DFT results

rhombohedral PbBi₂ZrO₆ (R3, rhombohedral) / DFT-HSE06 / enthalpy of formation -1.73 eV/atom
orthorhombic ZrIrRhNi (Pmmm, orthorhombic) / DFT-PBEsol / room-temperature resistivity 14.4 uOhm cm
Pd2Tl3 (P-3m1) / rVV10 / volume 23.7 A^3/atom
PdSe2F (C2221) / DFT-r2SCAN / lowest optical phonon frequency at Γ (imaginary shown as negative) 60.23 1/cm
monoclinic lithium azide (C2/m, monoclinic) / DFT-PBEsol / volume 10.6 A^3/atom
cubic W₃Zn (Pm-3n, cubic) / DFT-r2SCAN / total EPC strength λ 0.459 / electron mean free path λ (300 K) 4.623 nm
orthorhombic CoRhAs₂ (Pmn2₁, orthorhombic) / DFT-PBEsol / volume 14.2 A^3/atom
rhombohedral ScGaAl₂N₄ (R3m, rhombohedral), (0001) biaxial strain, ε = +0.75% / DFT-r2SCAN / a-axis lattice constant 3.217 angstrom / unit-cell parameter c 31.59 angstrom / density 3.953 g cm⁻³ / average nearest-neighbor distance ⟨d_NN⟩ 1.934 angstrom / shortest Sc–X distance (X in the first shell) 2.032 angstrom / maximum first-shell Sc–neighbour separation r_max 2.129 angstrom
orthorhombic In₄NAs₃ (Pmm2, orthorhombic) / r²SCAN+D3(BJ)-ATM+SOC / near-Fermi-level density of states (DOS, window half-width ≈ 0.4 eV) 0.046 states/eV per atom
hexagonal CsScO₂ (P6₃/mmc, hexagonal), in the unit cell of CsLuO₂ / DFT-HSE06 / computed band gap 3.75 eV
tetragonal LuScTi₄Co₆ (I4/mmm, tetragonal) / MACE-MPA-0 (machine-learned potential) / polycrystalline shear modulus in the Voigt-Reuss-Hill approximation 52.32 GPa / polycrystalline Young's modulus (Hill) 139.1 GPa / maximum zone-centre phonon frequency ω_max of the modelled cell 279.2 1/cm / E_mix (ref. ScTi₂Co₃ and LuTi₂Co₃, both P4/mmm) -2.157 meV/atom / Hill-averaged Poisson ratio 0.329 / speed of sound (longitudinal, polycrystalline) 5.253 km/s
orthorhombic HfV₂WN₄ (Pmm2, orthorhombic) / DFT-PBEsol / lowest optical phonon frequency at Γ (imaginary shown as negative) 151.8 1/cm